With HSE06@PBE, we obtain for a (110)-oriented film of GaSb (approx. thickness 11 Å, Bi instead of the outermost Sb) a CBM depth below vacuum of 3.56 eV.
With optB88-vdW, we obtain for monoclinic ZrSnSe4 [P2/m] (biaxial ε_∥ = -3% in (100) ({0001} in hexagonal indices)) (remark: doubtful) an electronic density of states near the Fermi level (within about 0.4 eV) of 0.225 states/eV per atom.
With PBE, we obtain for trigonal InGa4AlN6 [P3m1] a unit cell dimension a of 3.259 Å and a length of lattice vector c of 15.99 Å.
With PBEsol, we obtain for the (001) surface of CoCu [P2/m] (6.1 Å film) a work function φ of 5.02 eV.